Computed values

compound, theory, remark, refractive index (1550 nm)
a-Ge3As3Se4, r²SCAN with HSE06's shift, a learned potential made the glass, 3.220
amorphous Ge24As10Te42Se24, r²SCAN with HSE06's shift, a learned potential made the glass, 3.450
"amorphous germanium-antimony-selenium-sulfur (37 at.% Ge, 7 at.% Sb, 13 at.% Se and 43 at.% S)", r²SCAN with HSE06's shift, a learned potential made the glass, 2.843
"amorphous indium-germanium-tellurium (15 at.% In, 23 at.% Ge and 62 at.% Te)", r²SCAN with HSE06's shift, a learned potential made the glass, 4.185